DFT results

Within WC, In$_2$BiLaO$_6$ [P$\bar{3}$m1, trigonal] (remark: doubtful: it includes the strain energy of another functional's geometry) is found to have an energy of formation of -1.99 eV/atom.

RuZrSr$_2$O$_6$ [P4/mmm, tetragonal] was studied in DFT-PBE, where its net moment equals 0.20 μB/atom.

ZrSiC2 [R3m] was studied in DFT-PBE, where its volume equals 13.4 Å³/atom.

cubic BZO [Pm$\bar{3}$m, cubic] ((001) biaxial strain, ε = +1.5%) was studied in rigid-ion Morse (force field), where its energy relative to the unstrained cell equals 8.226 meV/atom and its mean in-plane stress, positive in tension equals 5.715 GPa.

Within DFT-PBE, MgZn2N2 [P-3m1] is found to have a shear modulus (Hill average) of 55.15 GPa, a Young's modulus (Hill average) of 144.4 GPa, an elastic constant C11 of 241.2 GPa, an elastic constant C12 of 96.80 GPa and an elastic constant C13 of 80.42 GPa.

Zn$_2$MgO$_3$ [P3m1, trigonal] (ordering with P3m1 symmetry, 17% of pairs unlike) was studied in DFT-PBE, where its density equals 4.559 g/cm³, its mean distance to the nearest neighbour equals 1.998 Å, its lattice constant a equals 3.294 Å and its lattice constant c equals 15.74 Å.

Cr$_4$Hf$_9$P [P6$_3$/mmc, hexagonal] was studied in DFT-PBE, where its volume equals 18.5 Å³/atom.

MgAg5VO6 [P-31c] was studied in DFT-r2SCAN, where its largest spin moment on one atom equals 0.000 μB.

Within HSE06@PBE, AlB$_5$N$_6$ [P3m1, trigonal] (+2% strain along [1$\bar{1}$00], no Poisson relaxation) is found to have a computed band gap of 4.86 eV.

Within DFT-r2SCAN, hexagonal close-packed rhenium ((11$\bar{2}$0) biaxial strain, ε = +3%) is found to have a lowest optical phonon at the zone centre (negative if imaginary) of -65.63 cm⁻¹.

GaScO$_3$ [R32, rhombohedral] was studied in DFT-r2SCAN, where its energy of formation equals -2.91 eV/atom.

A sheet of Zr2P2ClBr (+2% biaxial strain in its plane) was studied in DFT-HSE06 (remark: doubtful: the step to a band edge, which was taken from another method's bands, may not hold here), where its computed smallest direct gap equals 1.729 eV.

Within HSE06@PBE, SiGeC14 [Imm2] (+1.5% biaxial strain in the (001) plane) is found to have a computed band gap of 2.71 eV.

Hg$_2$Mg$_5$SeTe$_6$ [Imm2, orthorhombic] was studied in PBE+D4 (remark: doubtful: it includes the strain energy of another functional's geometry), where its energy of formation equals -0.67 eV/atom.

Within optB88-vdW, alpha-tin(II) selenide (+1.5% strain along [100], no Poisson relaxation) (remark: doubtful: the k-points may have missed a band edge, or a crossing of bands) is found to have a mean electron mass of 0.23 m_e.

PtCrSe$_2$ [P$\bar{3}$m1, trigonal] was studied in DFT-PBE, where its net moment equals 0.75 μB/atom.

A sheet of CrMoO6 was studied in DFT-r2SCAN, where its hole mass (harmonic mean over directions) equals 1.194 m_e.

Within PW91, Pd2Te2SeS [Pm] is found to have a density of states within about 0.2 eV of the Fermi level of 0.421 states/eV per atom.

WSSe [R3m, rhombohedral] was studied in SevenNet-l3i5+D3(BJ) (machine-learned potential), where its lowest optical phonon at the zone centre (negative if imaginary) equals 163.9 cm⁻¹.

Within PET-OMat-S (machine-learned potential), Ga$_2$Al$_3$PAs$_4$ [R3m, rhombohedral] (remark: without LO-TO splitting) is found to have a top optical phonon of 422 cm-1.

BaTeF6 [Fdd2] (-1% uniaxial strain along [010]) was studied in DFT-PBEsol, where its mean electron mass equals 3.32 m_e.

Cd5S2SeTe2 [R3m] (-2.25% uniaxial strain along [0001]) was studied in DFT-HSE06, where its computed smallest direct gap equals 0.950 eV.

hafnium mononitride (HfN) [Fm$\bar{3}$m, cubic] (same cell size and shape as HfC) was studied in DFT-PBE, where its density of states within about 0.2 eV of the Fermi level equals 0.329 states/eV per atom and its mean Fermi velocity equals 10.16 10⁵ m/s.

Within SevenNet-l3i5 (machine-learned potential), FePtCo6 [P4/mmm] is found to have an energy of formation of -0.05 eV/atom.

Within PET-MAD-S 1.6 (machine-learned potential), Al$_6$N$_5$As [P3m1, trigonal] is found to have a volume of 12.2 Å³/atom.

W$_3$NbCN$_3$ [Cm, monoclinic] was studied in DFT-PBE, where its shortest distance from Nb to its first shell of neighbours equals 2.200 Å and its longest distance from Nb to its first shell of neighbours equals 2.227 Å.

Within PET-OMAD-S (machine-learned potential), PbCs$_4$Cl$_6$ [R$\bar{3}$c, rhombohedral] ((11$\bar{2}$0) biaxial strain, ε = -2.4%) is found to have an energy relative to the unstrained cell of 3.566 meV/atom and a mean in-plane stress, positive in tension of -0.670 GPa.

CuMgSe$_2$ [P3m1, trigonal] was studied in PET-MAD-S 1.6 (machine-learned potential), where its volume equals 23.3 Å³/atom.

Within DFT-PBEsol, LiNaS [P6$_3$/mmc, hexagonal] is found to have a bulk modulus of 33 GPa.

Within DFT-PBEsol, AlSbP2Cl2 [P2/m] is found to have a density of 3.548 g/cm³, a mean distance to the nearest neighbour of 2.374 Å, a lattice constant a of 4.868 Å, a lattice constant b of 3.916 Å, a lattice constant c of 7.062 Å and a β of the conventional cell of 101.8 °.

CrN [I4/mmm] was studied in DFT-PBEsol, where its density of states within about 0.4 eV of the Fermi level equals 0.797 states/eV per atom and its largest spin moment on one atom equals 2.132 μB. Measurements on CrN (NaCl type) find an ordered moment of 2.4 μB (for Cr, low temperature, neutron diffraction).

Within DFT-PBE, ordered In$_{0.5}$Al$_{0.5}$N [R$\bar{3}$m, rhombohedral] is found to have a computed smallest direct gap of 2.389 eV. In experiments on In0.5Al0.5N (alloy, wurtzite, P63mc), the optical gap is 2.56 eV (film, sputtered on sapphire, degenerate n-type 10^20-10^21 cm-3, Burstein-Moss shifted).